orthorhombic Ca2Mg25Sc18Ru9 (space group Cmmm, orthorhombic), middle dopant pair / DFT-r2SCAN / minimum Ca–Ca separation 4.566 Å
L12 Ni3Si / vdW-DF-cx / average DOS within approximately ±0.4 eV of the Fermi level 0.628 states/eV per atom
trigonal ordered Hf0.8Zr0.2SeTe (space group P3m1, trigonal), neutral v_Hf (site 2 of 4), 45-atom host supercell / rev-vdW-DF2 / average DOS within approximately ±0.4 eV of the Fermi level 0.261 states/eV per atom
trigonal Hf2NbC3 (space group P-3m1, trigonal), (10-10) surface plane, film thickness 11.1 Å / SevenNet-l3i5 (machine-learned potential) / surface energy 3.42 J/m^2
rhombohedral Mg2ScTi3S8 (space group R-3m, rhombohedral), Se_S (next to 1 Mg and 3 Ti), site fraction 1/16 / DFT-HSE06 (remark: doubtful: it includes the strain energy of another functional's geometry) / substitution energy E_sub 0.32 eV
K2CuSb (space group Cmcm) / DFT-r2SCAN / formation energy -0.41 eV atom⁻¹
monoclinic Ba2VPO7 (space group Cm, monoclinic), neutral H_i, 33-atom supercell, elemental reference states / DFT-PBEsol / formation enthalpy 0.57 eV
cubic Cs2GeBr6 (space group Fm-3m, cubic), (110) surface plane, film thickness 15.1 Å / r²SCAN+SOC (remark: doubtful: it includes the strain energy of another functional's geometry) / surface energy 0.11 J/m^2
monoclinic La4BiAsPTe (space group P2/m, monoclinic) / HSE12s / calculated band gap 0.00 eV
Ta3Nb3W2C4 (space group P3m1), neutral C vacancy (next to 6 Ta), 48-atom cell, from the pure elements / r²SCAN+SOC (remark: doubtful: it includes the strain energy of another functional's geometry) / formation enthalpy 3.11 eV
H8N2IBr (space group P4mm) / PET-MAD-S 1.6+D3(BJ) (machine-learned potential) / Hill-averaged shear modulus GH 8.88 GPa / polycrystalline Young's modulus (Hill) 22.27 GPa / excess enthalpy over a mechanical mixture of P4/nmm H4NI and P4/nmm H4NBr 4.493 meV atom⁻¹ / Poisson's ratio (Voigt–Reuss–Hill average) 0.254
TiRu, film, in (110) orientation,, ~9 Å thick, outermost Ti replaced by Ta / DFT-PBEsol / mean distance to the closest neighbouring atom 2.590 Å / vertical distance between the top and bottom atoms 6.684 Å / nearest-neighbor distance between a substituted site and the rest of the film 2.647 Å
rhombohedral In7PAs4Sb2 (space group R3m, rhombohedral) / DFT-r2SCAN / cell length a 4.389 Å / c 75.40 Å
rhombohedral BaTiO3, Cu_Ti, site fraction 1/9 / r²SCAN+D3(BJ)-ATM / total spin moment per cell 2.999 Bohr magnetons / maximum spin magnetic moment on a single atom 0.993 Bohr magnetons
Sr2IrCoSi2 (space group P-4m2), neutral Si vacancy, 24-atom cell / r²SCAN+rVV10 / average DOS within approximately ±0.4 eV of the Fermi level 0.619 states/eV per atom
hexagonal AlB2 (space group P6/mmm, hexagonal), Zr_Al, site fraction 1/18 / DFT-r2SCAN (remark: doubtful) / substitution energy E_sub -1.91 eV